At the r2SCAN level, PtAs$_{2}$O$_{6}$ (P-31m, #162) (remark: with a gain too small to trust) shows a turn angle per unit length of the magnetic spiral of 510 ° per nm, a spin-spiral period of 7 angstrom and a canting angle from collinear alignment of the spin spiral's closest spins that rotate relative to each other of 61 °.